Computed values

formula  functional  remark  result
fcc Pt(111)/bcc Cr(111) interface  r2SCAN+rVV10  -  work of separation per unit area 4.89 J/m²; closest atomic contact across the interface 2.46 angstrom; ΔΦ (Pt relative to Cr) 2.09 eV
Fm-3m HgF2(100) on Fm-3m CaO(100), fit 2  r2SCAN+rVV10 with HSE06 band edges  -  VBM of HgF2 relative to CaO -1.33 eV; CBM of HgF2 relative to CaO -4.15 eV
MoS2/SnS bilayer  r2SCAN+rVV10 with HSE06 band edges  -  CBM of MoS2 relative to SnS -1.04 eV
hexagonal Mg(0001)/hexagonal LaGa2(0001) interface  r2SCAN+rVV10  -  work of separation per unit area 1.74 J/m²; closest atomic contact across the interface 2.75 angstrom; ΔΦ (Mg relative to LaGa2) -0.486 eV
Pm-3m PbTiO3(110) on C2 BaTi2O5(10-1)  r2SCAN+rVV10  -  work of separation per unit area 1.99 J/m²; closest atomic contact across the interface 1.91 angstrom; interfacial dipole shift 0.554 eV
Pt3Os on amorphous HfSiO4  DFT (r2SCAN)  a learned potential made the glass; this method failed a lab check: effective work function on HfO₂  effective metal work function 5.16 eV
tetragonal Ba2Nb5O9(001)/α-GaGeTe(0001) interface  r2SCAN+rVV10  -  closest atomic contact across the interface 3.43 angstrom; interfacial dipole shift -1.76 eV
SnS2/MoS2 bilayer  HSE06 with r2SCAN's spin-orbit shift  -  calculated Eg(MoS2) 2.07 eV; calculated Eg(SnS2) 2.46 eV